Simulation summary

With r²SCAN on HSE06 geometries, we obtain for a pair made of a H interstitial defect and vanadium substituting for Si in 4H-SiC (P6₃mc) (4H polytype, charge +1, spin 1/2, on the quasi-cubic site of Si, about C1 symmetry, nucleus: Si with 4 C at 1.85 to 1.95 Å and 1 V at 2.62 Å, 2.62 Å from the atom with the most spin) (remark: the isotropic part lacks core polarization) an isotropic hyperfine constant a(²⁹Si) of -32.2 MHz and an A_dip(²⁹Si) (A∥ = A_iso + 2A_dip) of -1.37 MHz.